Simulation summary

When PbBi (space group P4/mmm) is calculated with PBE, the E$_{f}$ is 0.04 eV atom⁻¹.
We ran PBE on a two-dimensional structure of In$_{2}$Ga$_{2}$SSe$_{3}$ (remark: doubtful) and found that its hole effective mass (harmonic mean over directions) is 3.084 m_e.